In the lab, Fe2B (I4/mcm) shows a bulk modulus of 164 GPa. orthorhombic Fe2B (diiron boride) (space group #70) was studied in DFT (r2SCAN), where its volume dependence of the magnetic moment, ∂ln m/∂ln V equals 0.79 and its inverse volume compressibility equals 234 GPa.
Within DFT (r2SCAN), orthorhombic CaAuZn2 (space group #63) is found to have an elastic tensor component C44 of 23.9 GPa, an elastic tensor component C55 of 32.5 GPa and an elastic tensor component C66 of 20.5 GPa.
orthorhombic BaAu2SiSe4 (space group #23) was studied in r²SCAN+rVV10, where its shortest Si–Se bond length equals 2.30 Å, its shortest Au–Se bond length equals 2.45 Å and its shortest Ba–Se bond length equals 3.37 Å.
Ta6MoMn5 (space group Cmmm) was studied in DFT (r2SCAN), where its CIELAB lightness equals 82, its CIELAB red-green coordinate a* equals -1, its CIELAB yellow-blue coordinate b* equals -1 and its chroma in the CIE L*a*b* colour space equals 1.
tetragonal La2YS3 (space group #139) was studied in DFT (r2SCAN), where its 400–700 nm absorption cross section per volume of a sphere in water in the small-particle limit equals 51 μm²/μm³ and its 700–1350 nm absorption cross section per volume of a sphere in water in the small-particle limit equals 7.0 μm²/μm³.
orthorhombic Sr2Au3Sn (space group #25) was studied in DFT (r2SCAN), where its computed band gap with SOC equals 0.00 eV.
Within r²SCAN shifted to the HSE06 gap, hexagonal Sr3Te2O9 (space group #194) is found to have a zero-frequency electronic refractive index of 1.85, an electronic dielectric constant of 3.43, a n(589 nm) of 1.88, a birefringence in the long-wavelength limit of 0.015, a birefringence Δn at 589 nm of 0.016 and an Abbe number of 44.
triclinic Hg3SnH4 (space group #2) was studied in hybrid DFT (HSE06), where its computed band gap E_g equals 0.00 eV.
orthorhombic Sr3GeP4 (space group #62) was studied in r²SCAN+rVV10, where its ratio of bulk modulus to shear modulus equals 1.60, its longitudinal sound velocity equals 4.77 km s⁻¹, its transverse sound velocity equals 2.79 km s⁻¹, its average sound speed v_avg equals 3.09 km s⁻¹, its characteristic Debye temperature Θ equals 315 K and its minimum lattice contribution to the thermal conductivity equals 0.68 W/m·K.
Within DFT (r2SCAN), tetragonal MgZr2In2 (space group #127) is found to have a zirconium 4d density of states at the Fermi energy per eV per zirconium atom of 0.83, an indium 5s density of states at the Fermi energy per eV per indium atom of 0.004 and an indium 5p density of states at the Fermi energy per eV per indium atom of 0.18.
Within DFT (r2SCAN), LaNi3Ga2 (space group P6/mmm) is found to have a width of the photon-energy range with hyperbolic dispersion of 0.00 eV and a mean interband ε″ (800–2500 nm) of 34.
Within r²SCAN+rVV10, triclinic C12H12CdCl2N2O2 (space group #2) is found to have a formation energy per atom of -0.27 eV per atom.